Calculated properties

- CsCuHfTe3 (010) surface in No. 63: r²SCAN electron work function 1.30 eV